At the DFT-HSE06 level, a Mo(Ga) center in beta-gallium oxide (charge 0, spin 3/2, on the Ga site with 6 O at a mean 2.00 Å, about Cs symmetry, nucleus: Mo with 6 O at 2.06 to 2.13 Å, part of the defect and with the most spin) (remark: transition-metal guests' couplings missed their lab check; the orbital term is left out, and may be large) shows a ⁹⁵Mo HFC tensor principal component closest to zero of 86.5 MHz, a ⁹⁵Mo HFC tensor principal component (intermediate in magnitude) of 88.1 MHz, a ⁹⁵Mo hyperfine A-tensor eigenvalue with the largest absolute value of 90.7 MHz and a core-polarization contribution to the isotropic ⁹⁵Mo hyperfine constant of 16.9 MHz.
At the DFT-r2SCAN level, an O atom (bonded to 3 Ga at 1.86 to 1.88 Å) (the 3rd highest in coupling of 3 such) in amorphous Ga-Zn mixed oxide with a molar Ga-to-Zn ratio of 2:1 (pristine, quenched model 8) (remark: such values missed their lab check; a learned potential made the glass) shows a C_Q (e²qQ/h) of ¹⁷O of 5.25 MHz and a η (EFG) of 0.02.
According to r2SCAN-D4//ωB97X-D3(BJ), the gas-phase dissociation Fe(C2Me2)(CO)4 → Fe(C2Me2)(CO)3 + CO (C2Me2: 2-butyne) (remark: not checked against measurements) has a bond strength (BDE, 0 K) of 0.83 eV.
According to DD-r2SCAN, Oᵢ-Zr(Si) in alpha-quartz silica (P3₂21, trigonal) (most stable configuration of each charge state) (remark: depends on the cell's size; not checked against measurements) has a lowest principal elastic dipole moment at charge -2 and E_F = E_v (positive sign: defect expands the lattice) of 0.1 eV, an intermediate principal value of the force dipole tensor (elastic dipole, positive for dilation of the crystal) in the -2 charge state, E_F at the valence band top of 8.5 eV and a largest principal value of the elastic dipole tensor in charge state -2 with the Fermi level at the VBM (positive for lattice expansion) of 18.6 eV.
According to r2SCAN with HSE06 band edges, interstitial Pt in CaF2 (Fm-3m) (remark: a lower state may be missing; the guest may have taken a host atom's site; a further charge may be stable; the carriers may be the host's own; a charge may not be stable) has a highest stable charge state of 4 e.
According to r2SCAN on HSE06 geometries, Be(Ga)-Al(Ga) in gallium nitride (charge 0, spin 1/2, about Cs symmetry, nucleus: Ga with 4 N at 1.94 to 1.95 Å, 4.39 Å from the atom with the most spin, mean of 2 alike) has a C_Q(⁶⁹Ga) of 2.09 MHz and an atomic spin population (Voronoi partitioning) of 0.001 electrons.
According to DFT-r2SCAN, S(O)-N(O) in zinc oxide (charge +2, C1 symmetry, atom: the defect's N, with 1 S and 3 Zn as neighbours) has an Einstein wavenumber ν̃_E in the stiffest direction with the remaining atoms held fixed of 620 cm⁻¹, a middle principal Einstein frequency of the atom with the rest of the lattice held fixed of 476 cm⁻¹ and a lowest principal Einstein frequency of the atom with the rest of the lattice held fixed of 389 cm⁻¹.
At the DFT-HSE06 level, a Pd(Zr) center in m-zirconia (defect charge -3, electron spin 1/2, point symmetry ~C1) shows a total spin population on the O atoms of 0.20 electrons, a total spin population on the Pd atoms of 0.77 electrons and a total spin population on the Zr atoms of 0.03 electrons.
According to ωB97X-D3(BJ), the reactant complex of the gas-phase ligand exchange Rh(hfac)(CO)2 + BH3 → RhH(CO)2 + BH2OC(CF3)(CHC(CF3)(O)) (singlet; hfac: hexafluoroacetylacetonate) has a scissile Rh–O bond distance of 2.04 Å, a Rh-O MBO (bond broken on reaction) of 0.84, a scissile B–H bond distance of 1.20 Å, a B-H MBO (bond broken on reaction) of 0.94, a r(Rh–H) for the bond made in the reaction of 2.75 Å and a MBO(Rh–H) for the bond formed during the reaction of 0.04.
According to PBEsol (partly with r2SCAN force constants) + T-matrix and Boltzmann transport, a Crᵢ center in gallium arsenide (defect charge +1, spin moment 5 μ_B, concentration 1·10²⁰ cm⁻³, neglecting scattering by free electrons and holes) (remark: the same calculation in r2SCAN missed its lab check on dopants that give free carriers; the defect's scattering is probably a little low; leaves out scattering by the defect's spin or reorientation) has a κ_lat(200 K) of 30.7 W/m·K, a κ_lat(400 K) of 16.9 W/m·K and a κ_lat(600 K) of 11.7 W/m·K.
At the LDA + Kubo-Greenwood on PBEsol geometries level, tungsten atoms randomly occupying titanium lattice sites in titanium disilicide (Fddd, orthorhombic) (9% of Ti sites, equivalent to 2.9 per 100 total lattice sites, no thermal vibrations, isotropic average) (remark: the extrapolation to zero broadening is over 20% unsure) shows a residual electrical resistivity of 16.4 μΩ-cm and a concentration-normalised residual resistivity of the defects of 5.7 μΩ cm per % of sites.
At the LAK on r2SCAN geometries level, a Ga atom (bonded to 5 O; 3.66 Å from the defect) at interstitial H (charge +1; as a hydroxyl; nearest metals Ga at 2.4 Å, Ga at 2.4 Å, Ga at 2.8 Å, Zn at 3.0 Å and Ga at 3.1 Å) in amorphous InGaZnO_x (In/Ga/Zn molar ratio 1/4/1) (remark: such values missed their lab check; a learned potential made the glass) shows a C_Q(⁷¹Ga) of 19.2 MHz.
According to ωB97M-V//ωB97X-D3(BJ), the gas-phase dissociation PdMe2(PMe3)⁻ → PdMe(PMe3)⁻ + CH3 (remark: not checked against measurements) has an E_diss at 0 K of 0.94 eV.
At the r2SCAN+rVV10 level, the etch step (*Ge)2(*GeH)Ge• + CF4(g) → (*Ge)2(*GeH)GeF + CF3(g) (the dangling bond taking F from CF4) on Ge(100)-(2×1), with one H on each dimer atom (1.28 nm² cell) shows a Ge-F distance at the transition state (a bond that the reaction forms) of 2.06 Å, a scissile F–C bond length in the transition structure of 1.78 Å and a TS imaginary frequency (lower bound) of 576 cm⁻¹.
According to DFT-r2SCAN, vanadium trialuminide (I4/mmm, tetragonal) (D0₂₂, (010)[100] shear, other stress components relaxed) has a strain perpendicular to the slip plane at a shear strain of 21% of 6.0 %, a strain perpendicular to the slip plane at a shear strain of 24.5% of 8.3 %, a strain perpendicular to the slip plane at a shear strain of 28% of 10.8 % and a strain perpendicular to the slip plane at a shear strain of 31.5% of 14.0 %.
At the rev-vdW-DF2 on r2SCAN+rVV10 geometries level, one N2 molecule in non-crystalline CaMgSi₂O₆ (at one cell's bottleneck, in a ring of 2 Mg, 4 Si and 6 O atoms, centred 1.74 Å from the nearest atom of the undisturbed glass, closest contact N to Mg 2.38 Å) (remark: not checked against measurements; a learned potential made the glass; bonds of the glass change) shows a permeation barrier (highest point on the lowest-barrier path through the glass, relative to the free gas) of 2.07 eV and a diffusion barrier (highest point on the lowest-barrier path through the glass, relative to the lowest-energy site) of 1.81 eV.
At the r2SCAN+rVV10 level, an N atom (in C2H6N; bonded to 2 C, and to 2 Ir of the surface) of the adsorbed product of the step Ti(NMe2)3* → Ti(NMe2)2* + NMe2* (earlier: Ti(NMe2)4 dissociates at its bond to NMe2) on bare Ir(111) slab (0.98 nm⁻² coverage) (remark: the product may have lower forms) shows a nitrogen–carbon bond length of 1.47 Å, a minimum N–Ir bond distance to the substrate of 2.11 Å, a distance from N to the farthest surface Ir atom bonded to it of 2.19 Å and a height relative to the topmost heavy atom of the surface before adsorption of 1.8 Å.
At the optB86b-vdW on r2SCAN geometries level, a Pt(Mo) center in dimolybdenum carbide (Pbcn, orthorhombic) (remark: not checked against measurements) shows a Pt impurity formation energy, referenced to bulk Pt and bulk Mo of 1.59 eV.
At the r2SCAN molecular dynamics level, the Sb recoil in gallium antimonide (F4̄3m, cubic) (primary knock-on atom with 4 bonds to Ga, given 15.7 eV of kinetic energy along [1 0.08 0.09], 55° from head-on with a bonded neighbor, aimed 1.6 Å wide of the Ga atom 4.8 Å ahead, one 144-atom simulation at 0 K) shows a residual Ga vacancy count of 0.00, a residual Sb vacancy count of 1, a number of surviving interstitials, off-site atoms and antisites of 2, a number of atoms relocated to another lattice site of their own species of 0.00 and a final distance of the primary recoil atom from its original lattice site of 5.2 Å.
At the DD-RSH-CAM level, a substitutional Er impurity at the Sn site in tetragonal rutile tin dioxide shows an Er dopant offset from the lattice site at q = +1 of 0.34 Å.
At the HSE06-D3(BJ) on r2SCAN+rVV10 geometries level, single-layer GaS stacked on polar single-layer CuBiP₂S₆ (cells: √3×√3 on 1×1, rotation: 30°, strained to fit: polar layer, its dipole: away from GaS, its contact side: without Cu) (remark: not checked against measurements) shows an electric potential of the vacuum above relative to the vacuum below of -0.286 V.
At the rev-vdW-DF2//r2SCAN+rVV10 level, the reaction O-H* + O-AlMe(OiPr)* → (O)2Al(OiPr)* + CH4 (later ligand exchange; following O-H* + AlMe2(OiPr) → O-AlMe(OiPr)* + CH4; the grafted Al is bonded to two O and one OH of the surface) on hydroxylated monoclinic HfO₂ (001) with a bridging OH density of 7.6 nm⁻² (lateral cell size 1.06 nm²) (remark: not checked against measurements) shows an energy of the separated products relative to the initial state of 0.09 eV, an energy change to the adsorbed products, before desorption of -0.14 eV and a desorption energy E_des of the gaseous product of 0.23 eV.
According to r2SCAN on HSE06 geometries, Sc(Si)-Cl(C) in 4H-silicon carbide (P6₃mc, hexagonal) (4H polytype, charge +1, spin 1/2, on the quasi-cubic site of C and the quasi-cubic site of Si, about Cs symmetry, nucleus: Si with 4 C at 1.88 to 1.90 Å, 3.31 Å from the atom with the most spin) (remark: the isotropic part lacks core polarization) has a ²⁹Si Fermi contact term of -84.3 MHz and a ²⁹Si dipolar hyperfine coupling T (A∥ = a_iso + 2T) of -2.07 MHz.
At the DFT-r2SCAN level, an O atom (bonded to 3 Ga and 1 Zn; 3.11 Å from the defect) at an O vacancy (charge 0; the missing O was bonded to 2 Ga and 1 Zn; nearest metals Ga at 1.5 Å, Ga at 1.7 Å, Ga at 3.5 Å, Ga at 3.6 Å and Zn at 3.6 Å) in amorphous Ga-Zn mixed oxide with a molar Ga-to-Zn ratio of 1:1 (remark: not checked against measurements; a learned potential made the glass; includes a lasting rearrangement of the glass; with the core hole its sign may differ) shows an initial-state oxygen 1s core-electron binding energy minus its mean value in the film without defects of 1.12 eV and a change in the atom's initial-state O 1s binding energy on introducing the defect of -0.13 eV.
At the RPBE//r2SCAN+rVV10 level, the reaction Cr* + MoF6(g) → [1 Mo in Cr's place, with 3 F adsorbed]* + CrF3(g) at a top Cr atom (originally bonded to 5 O) on bare Cr2O3(01-12) (1.32 nm² cell) (remark: not checked against measurements) shows an energy change of the conversion reaction of -0.65 eV.
According to DFT-r2SCAN, an In atom (bonded to 7 O; 2.40 Å from the defect) at interstitial H (charge +1; as a hydroxyl; nearest metals In at 2.4 Å, In at 2.4 Å, In at 2.5 Å, In at 2.7 Å and In at 3.5 Å) in amorphous In₂O₃ (a-In₂O₃) (remark: not checked against measurements; a learned potential made the glass; the structure isn't a minimum in HSE06; without the cell's charged background, about 0.2 eV higher per unit of positive charge; with the core hole its sign may differ) has an initial-state indium 1s core-electron binding energy minus its mean value in the film without defects of 0.00 eV and a change in the atom's initial-state In 1s binding energy on introducing the defect of 0.25 eV.
According to r2SCAN+rVV10 on rev-vdW-DF2 geometries, an ordered monolayer of the phosphonic acid C6H7O3P (R-PO(OH)2 → RPO3H* + ½ H2, R = phenyl) on adsorbate-free Al(111) surface (coverage 4.15 molecules nm⁻², 2 per surface cell) (remark: not checked against measurements; a thicker slab binds a little more weakly) has an energy change per molecule on reaction of the gas with the uncoated surface (negative if energy is released) of -2.83 eV.
According to r2SCAN ΔSCF on r2SCAN+rVV10 geometries, a C atom (bonded to 2 H, N and C) of intact adsorbed BuNH2 on bare W(110) slab (0.88 nm⁻² coverage) (remark: not checked against measurements) has a core-level C 1s binding-energy shift (relative to C bonded to 2 H, N and C in gaseous BuNH2, after adding the adsorbate-free surface's work function) of -0.37 eV, an initial-state part of the C 1s shift (relative to C bonded to 2 H, N and C in gaseous BuNH2, after adding the adsorbate-free surface's work function) of 2.01 eV and a final-state (screening) part of the C 1s shift (relative to C bonded to 2 H, N and C in gaseous BuNH2, after adding the adsorbate-free surface's work function) of -2.38 eV.
According to DFT-PBEsol, polar orthorhombic (Pca21) HfO2 with Sc on 9.38% of the cation sites and V on 9.38% of the cation sites (stress-free, one quasi-random Hf26Sc3V3O64 cell) (remark: not checked against measurements; uncertain, as one strain is very soft) has a bulk modulus (Voigt–Reuss–Hill average) of 149 GPa and a shear modulus (Voigt–Reuss–Hill average) of 69 GPa.
At the harmonic transition-state theory on rev-vdW-DF2 level, CH₃OH(ads) → CH₃O(ads) + H(ads) on Ru(0001) with 0.6 nm⁻² of preadsorbed para-cymene (1.59 nm² cell, cymene: p-cymene) (remark: this method missed its lab check on clean surfaces' barriers) shows a log10 of the forward rate constant in s⁻¹ at 200 °C of 8.0, a log10 of the forward rate constant in s⁻¹ at 300 °C of 8.9, a log10 of the forward rate constant in s⁻¹ at 400 °C of 9.5 and a lg(k_rev/s⁻¹) at 300 °C, site-normalised, unit coverages of 2.8.
According to HSE06 ΔSCF on r2SCAN geometries, a Cl(Se) center in zinc selenide (charge +1, atom: Se with 4 Zn at 2.41 to 2.48 Å, 4.0 Å from the defect) (remark: such values missed their lab check, which had only other elements) has a Se 3d XPS chemical shift relative to the defect-free host of 0.41 eV.
At the DFT-PBEsol level, the band of the bend of OH bonded to two Zn (the lower in wavenumber of 2 such; one mode per cell) at the reacting site after the step O-H* + O-AlCl2* → (O)2AlCl* + HCl (earlier: AlCl3 monomer binds at O-H and loses Cl as HCl) on amorphous InGaZnO4 with 6.9 OH per nm² (1.2 nm² cell) (remark: such values missed their lab check in r2SCAN+rVV10; one small patch, and a learned potential made the glass; other bonds also changed, which the equation doesn't show; the product may have lower forms) shows an ω_harm of 751 cm⁻¹.